[DD-PBE0 on HSE06 geometries] alpha-aluminium oxide, F substitutional on O adjacent to a Ca substitutional on Al, charge +1, spin 1/2, about C1 symmetry, nucleus: O with 4 Al at 1.87 to 2.17 Å and 1 O at 2.12 Å, with the most spin: isotropic ¹⁷O hyperfine coupling a = -66.5 MHz, axial ¹⁷O hyperfine coupling b (A∥ = a + 2b) = -83.4 MHz, quadrupole coupling eQVzz/h of ¹⁷O = -8.77 MHz, net spin on the atom (in its Voronoi cell) = 0.505 electrons
[PBEsol on HSE06 geometries] beta-Ga2O3 in C2/m, Cl on O's site next to Li on Ga's site, charge 0, spin 1/2, on the Ga site with 4 O at a mean 1.84 Å and the O site with 3 Ga at a mean 1.91 Å, about C1 symmetry, nucleus: Li with 3 O at 1.78 to 1.88 Å and 1 Cl at 2.27 Å, part of the defect, 1.88 Å from the atom with the most spin (remark: the sign means little, as η is near 1): quadrupole coupling eQVzz/h of ⁷Li = -0.32 MHz
[ωB97M-V/C-PCM//B3LYP-D4] Si-Ge bond-breaking step in wet etching of SiGe (modeled by the Si(GeH3)(OH)F-GeH3 cluster) by liquid water, associative mechanism, in pure water, 3 extra water molecules treated explicitly (remark: this method missed its lab check; the change with temperature is unreliable; ωB97M-V's barriers for Ge and SiGe are far above those from measured etch rates): log10 of the Eyring rate per bond in s⁻¹ (80 °C, in pure water) = -0.2, log10 of the Eyring rate per bond in s⁻¹ (160 °C, in pure water) = 0.5
[hybrid DFT (HSE06)] Ti on Si's site near the interface of SiO2 on the polar faces of 4H-SiC, 1.3 Å into the amorphous SiO2 from interface 2, the C face, (000-1), of 4H-SiC against SiO2, at a site bonded to 1 C + 3 O, Fermi level at the VBM of 4H-SiC, against hcp Ti and Si (remark: one site in one model; a hybrid's energy for a metal is a doubtful reference; not checked against measurements): formation energy (charge 0) = 0.44 eV, formation energy (charge -1) = 3.95 eV